First-principles data

The initial uptake of isopropoxodimethylaluminium after the inhibitor butanethiol (100 Pa; a layer with a one-molecule gap in each cell wherever it stays) on bare Cu(111) as against amorphous SiO₂ with 4.1 × 10¹⁴ OH/cm² (p_precursor = 10 Pa) was studied in transition-state theory on rev-vdW-DF2//r²SCAN+rVV10 (no better than guessing on published processes) (remark: this method missed its lab check on sticking probabilities; first steps on ideal surfaces, not a film's selectivity; one patch of a glass that a learned potential made; the limits are for a further step that takes 1 s or no time; the reference surface relaxed to a lower form; the slab has a lower form; this approach missed its lab check on selectivity; uptake on Cu(111) is rough; uptake on SiO2 may be too high), where its lower limit of log_10[R_uptake(Cu(111))/R_uptake(SiO₂)] at 150 °C equals -15.1, its lower limit of log_10[R_uptake(Cu(111))/R_uptake(SiO₂)] at 250 °C equals -13.3, its upper limit of the log10 uptake-rate ratio Cu(111)/SiO₂ at 150 °C equals -10.6 and its upper limit of the log10 uptake-rate ratio Cu(111)/SiO₂ at 250 °C equals -9.7.